We ran DFT-LDA on SiGe2P3 in P-1 and found that its formation energy from the elements is -0.04 eV atom⁻¹. We ran r2SCAN meta-GGA on vanadium dioxide(R) (on the lattice of CrO2) and found that its net spin moment is 0.33 μB per atom.